Compound, Space group, Method, Volume [Å³/atom]
Co2Pt, No. 139, MEAM (force field), 12.7
Ba2Mn2CoNiP4, No. 21, DFT-r2SCAN, 18.0
CuGaSn2O6, No. 146, DFT-PBEsol, 11.4
CuTeSe, No. 198, DFT-r2SCAN, 21.8